DFT-PBEsol run on Ti4HgPbC2 (titanium mercury lead carbide) [P-6m2], Ga at the Pb position, 1 in 4 finished: cell parameter a = 3.114 angstrom, unit cell dimension c = 13.85 angstrom, average distance from the dopant site to its 12 nearest neighbors = 3.027 angstrom, relative change in volume per atom = -1.645 %
DFT-PBE run on MgZn4CdO6 (magnesium zinc cadmium oxide) [C2] finished: conduction-band effective mass = 0.14 m_0
DFT (LDA) run on PtSi, (010) film, about 7 Å thick, with Ti for the outermost Pt finished: density of states N(E) averaged over approximately E_F ± 0.2 eV = 0.739 states/eV per atom, highest spin magnetic moment among all atomic sites = 0.000 μB
DFT (LDA) run on O3-potassium chromium disulfide, (11-20) face, 5.4 Å film finished: net magnetization = 0.50 μB/atom
PET-OMat-S (machine-learned potential) run on BeGePAs [R3m], (11-20) face, 7.5 Å film finished: specific surface energy = 0.75 J m-2
HSE06@PBE run on ordered Mg0.8Zn0.2S [C2/m], (100) face, 5.3 Å film finished: ionisation energy = 5.81 eV
DFT-PBEsol run on Ni6TlAlN2 [P4/mmm], neutral B interstitial, 40-atom cell finished: max. displacement of host atoms = 1.328 angstrom
DFT-PBE run on ordered Sn0.5Ge0.5S2, 2D sheet finished: ionisation energy = 5.83 eV
PBE+U run on ordered Mg0.6Zn0.4O [C2/m], (100) face, 12.9 Å film finished: workfunction = 4.96 eV
PET-MAD-S 1.6 (machine-learned potential) run on Sn2PbSiGe4 [Pm] finished: cell volume per atom = 27.8 A^3/atom
BLYP run on scheelite-type silver perrhenate, (001) face, 11.6 Å film finished: ionisation energy = 7.32 eV
DFT-PBEsol run on intermetallic VIr3 [I4/mmm], (100) face, 7.6 Å film finished: specific surface energy = 3.40 J m-2